Simulation summary

Q: What does GLLB-SC give for ordered ZnSe$_{0.2}$Te$_{0.8}$ [I$\bar{4}$]?
A: The harmonic average of the effective mass of holes over crystal directions is 0.226 m₀.

Task: estimate the rev-vdW-DF2 result for SiCl3At [Pmn21] (on the lattice of SiBr3At) (remark: doubtful).
Answer: harmonic average of the effective mass of holes over crystal directions 4.419 m₀

Q: What does HSE06 give for MgNb2O6 [P-31m] (remark: doubtful)?
A: The harmonic average of the effective mass of holes over crystal directions is 1.679 m₀.

Task: estimate the r2SCAN+D3(BJ) result for C2H9N4O4P [Cc] (at 1 GPa) (remark: doubtful).
Answer: harmonic average of the effective mass of holes over crystal directions 4.525 m₀

Task: estimate the r2SCAN+D3(BJ) result for C₉H₈BrNS [P-1] (remark: doubtful).
Answer: harmonic average of the effective mass of holes over crystal directions 2.866 m₀

Q: What does rev-vdW-DF2 give for H2MgF4 [C2/m]?
A: The harmonic average of the effective mass of holes over crystal directions is 3.086 m₀.

Task: estimate the rev-vdW-DF2 result for SnPtS4 [P3m1] (-3% biaxial strain in the (0001) plane, other dimensions held).
Answer: harmonic average of the effective mass of holes over crystal directions 1.032 m₀, strain energy per atom 25.54 meV atom⁻¹ and mean biaxial stress (tension positive) -6.627 GPa

Task: estimate the PBEsol result for half-Heusler TiPtGe [F-43m].
Answer: harmonic average of the effective mass of holes over crystal directions 0.646 m₀